{"formula": "K3GdBr6", "sg": "C2", "xc": "r²SCAN+rVV10", "remark": "the magnetic order is undecided", "maximum on-site magnetic moment [μB]": 6.97, "saturation magnetisation μ_0M_s [T]": 0.21, "lowest energy among non-FM spin configurations, referenced to FM [meV per magnetic atom]": 0.0}
{"formula": "hexagonal ordered Hf0.75Zr0.125Ti0.125", "sg": "P-6m2, #187", "xc": "DFT-r2SCAN", "mass density [g/cc]": 11.46, "energy above the lowest-energy combination of other phases [meV/atom]": 38, "energy of cohesion [eV/atom]": 6.04, "DOS(EF) [per eV per atom]": 0.66}
{"formula": "KAg5Cd7", "sg": "Imm2", "case": "(011) surface, sites: 1", "xc": "RPA, on RPBE's structures", "remark": "relaxed again to a volume 10% larger than its try's", "E_ads^RPA(N2) [eV]": -0.11}
{"formula": "orthorhombic BiIn2Ba", "sg": "Cmcm, #63", "xc": "r²SCAN+rVV10", "atomic volume [Å³/atom]": 33.9}